DFT results

cubic K₄PaNb₃O₁₂ (No. 229) | DFT-r2SCAN | distance between the nearest niobium and oxygen atoms 1.95 Å | distance between the nearest protactinium and oxygen atoms 2.14 Å | distance between the nearest potassium and oxygen atoms 2.89 Å
orthorhombic HfTiN (No. 31) | DFT-HSE06 | computed band-gap energy 0.00 eV
tetragonal CeAgAs₂ (No. 129) | DFT-r2SCAN | free-carrier plasma frequency 2.64 eV | root-mean-square Fermi velocity 2.21 ×10⁵ m/s | ρλ 28.2 ×10⁻¹⁶ Ω m² | ωp,min 0.49 eV | max. plasma freq. 3.21 eV | product of resistivity and electron mean free path along the most favourable axis 19.5 ×10⁻¹⁶ Ω m²
monoclinic Cs₂NbSe₂S (No. 12) | DFT-HSE06 | computed band-gap energy 1.83 eV